| Crystal | Space group | System | Method | Remark | Result |
|---|---|---|---|---|---|
| Fe$_{3}$Pt$_{2}$Pd | P2/m | - | GGA-PBEsol | - | density of states within about 0.2 eV of the Fermi energy 0.639 states/eV per atom; spin polarization near E$_{F}$ -40.12 %; maximum local spin moment 2.881 μB |
| TiNb$_{2}$Ni$_{3}$Cu$_{3}$Al$_{3}$ | Imm2 | - | MACE-MPA-0 (machine-learned potential) | - | modulus of rigidity (Hill average) 55.65 GPa; E$_{VRH}$ 150.1 GPa; maximum phonon frequency at Γ (simulation cell) 303.3 cm⁻¹; ΔE$_{mix}$ vs. F$\bar{4}$3m TiNiCuAl and F$\bar{4}$3m NbNiCuAl -2.227 meV/atom; ν$_{VRH}$ 0.349; v$_{L}$ (polycrystal) 5.878 km s⁻¹ |
| SrMgCdSbBi | Cm | - | r²SCAN | - | lattice constant a 8.271 Å; b-axis lattice constant 4.777 Å; lattice parameter c 7.938 Å; density ρ 5.878 g cm⁻³; ⟨d$_{NN}$⟩ 3.014 Å; mean Mg–neighbor distance (4 nearest neighbors) 2.932 Å |
| Sc$_{2}$Zn$_{2}$O$_{5}$ | P$\bar{3}$m1 | neutral missing Zn atom, 36-site supercell | HSE | - | computed largest eigenvalue gap in the neighborhood of the Fermi level 3.675 eV; total magnetization of the cell 2 μB; maximum local spin moment 0.339 μB |
| Sr$_{2}$CaI$_{6}$ | C2/m | - | LDA | doubtful | electron effective mass m* 0.68 m₀ |
| ZnCN2 | I-42d | Cd substituting for Zn, 1 in 12 | r²SCAN | - | energy of substitution 0.78 eV |
| NiTi$_{2}$O$_{5}$ | Cmcm | - | LDA | - | maximum local spin moment 1.499 μB |
| RbLaTl2Br6 | R3 | selenium at the bromine position (Se_Br) (2-fold site), 16.7% Se doping | r²SCAN | - | total magnetization of the cell 1 μB; maximum local spin moment 0.401 μB |
| FrK$_{2}$CrO$_{4}$ | I$\bar{4}$2m | (100) face, 9.6 Å thick film | HSE | - | maximum local spin moment 0.853 μB |
| Mg$_{2}$MnI$_{6}$ | P$\bar{3}$1m | - | r2SCAN+rVV10 | - | volume per atom 34.0 Å³/atom |
| CsVN$_{2}$ | Fd$\bar{3}$m | - | HSE | doubtful | directional harmonic mean hole mass ⟨1/m$_{h}$*⟩⁻¹ 0.287 m₀ |
| Ga2AlPAs2 | P3m1 | neutral Ga vacancy (site 1 of 4), 48-atom cell, from the pure elements | LDA | doubtful: it includes the strain energy of another functional's geometry | defect formation energy 3.56 eV |